Q: What does r2SCANh give for Pb2SbI (R-3m)?
A: The volume per atom is 36 Å³/atom.

Task: estimate the DFT (r2SCAN) result for La$_{3}$MgCu$_{3}$ (Cmcm, orthorhombic).
Answer: volume per atom 24 Å³/atom

Q: What does DFT (r2SCAN) give for Sc2Se3 (Fddd)?
A: The volume per atom is 24 Å³/atom.

Task: estimate the r2SCAN+rVV10 result for Cs2CdSnO4 (I-4).
Answer: volume per atom 21 Å³/atom